Calculated properties

sanguite (KCuCl3) in P21/c (at 300 K) was studied in r2SCAN+rVV10, where its lattice thermal conductivity equals 0.64 W/(m K), its isotopically pure lattice thermal conductivity equals 0.65 W/(m K), its lattice thermal conductivity in 100 nm grains equals 0.59 W/(m K), its lattice thermal diffusivity equals 0.40 mm²/s, its isochoric heat capacity equals 1.61 MJ/(m³ K) and its heat capacity weighted anharmonic linewidth percent of frequency equals 6.8.
La2ZnS4 in Pnma (at 600 K) was studied in r2SCAN+rVV10, where its lattice thermal conductivity equals 1.1 W/(m K), its isotopically pure lattice thermal conductivity equals 1.1 W/(m K), its lattice thermal conductivity in 100 nm grains equals 0.91 W/(m K), its lattice thermal diffusivity equals 0.76 mm²/s, its isochoric heat capacity equals 1.49 MJ/(m³ K) and its heat capacity weighted anharmonic linewidth percent of frequency equals 5.1.
Within r2SCAN, Mg3TeO6 (magnesium orthotellurate) in R-3 (at 600 K) is found to have a lattice thermal conductivity of 4.2 W/(m K), an isotopically pure lattice thermal conductivity of 4.2 W/(m K), a lattice thermal conductivity in 100 nm grains of 3.5 W/(m K), a lattice thermal diffusivity of 1.2 mm²/s, an isochoric heat capacity of 3.43 MJ/(m³ K) and a heat capacity weighted anharmonic linewidth percent of frequency of 3.9.
Within r2SCAN+U, MnGaTaO6 in P42nm (at 300 K) is found to have a lattice thermal conductivity of 10 W/(m K), an isotopically pure lattice thermal conductivity of 10 W/(m K), a lattice thermal conductivity in 100 nm grains of 6.0 W/(m K), a lattice thermal diffusivity of 3.5 mm²/s, an isochoric heat capacity of 2.94 MJ/(m³ K) and a heat capacity weighted anharmonic linewidth percent of frequency of 1.7.
Within r2SCAN, Mg6CdZnO8 in P4/mmm (at 600 K) is found to have a lattice thermal conductivity (a) of 5.4 W/(m K), a lattice thermal conductivity (b) of 5.4 W/(m K) and a lattice thermal conductivity (c) of 3.4 W/(m K).
Within r2SCAN, YWN3 in Cmcm (at 600 K) is found to have a lattice thermal conductivity of 7.4 W/(m K), an isotopically pure lattice thermal conductivity of 7.4 W/(m K), a lattice thermal conductivity in 100 nm grains of 5.3 W/(m K), a lattice thermal diffusivity of 2.7 mm²/s, an isochoric heat capacity of 2.76 MJ/(m³ K) and a heat capacity weighted anharmonic linewidth percent of frequency of 2.8.
LiBa2B5O10 in P2_1/m (at 300 K) was studied in r2SCAN, where its lattice thermal conductivity (a) equals 3.1 W/(m K), its lattice thermal conductivity (b) equals 1.2 W/(m K) and its lattice thermal conductivity (c) equals 1.6 W/(m K).
Within r2SCAN, RuSbO4 in I41md (at 300 K) is found to have a lattice thermal conductivity (a) of 36 W/(m K), a lattice thermal conductivity (b) of 36 W/(m K) and a lattice thermal conductivity (c) of 53 W/(m K).